{"compound": "a-Si3N4 surface bearing 4.3 NH2 groups and 4.3 NH groups per nm²", "system": "HfCl4 adsorbed on a full inhibitor layer of hexafluoroacetylacetone (enol) (bound by Hhfac + NH2* → C5HO2F6* + NH3; 1.7 per nm²), less one molecule per cell,, supercell area 1.16 nm², p_gas = 10 Pa", "method": "transition-state theory on optB88-vdW//r2SCAN+rVV10", "remark": "not checked against measurements; one patch of a glass that a learned potential made; the slab has a lower form; with estimated vibrations", "log₁₀ of the equilibrium fractional surface coverage of the undissociated molecule at 250 °C, reactions excluded": 0.0}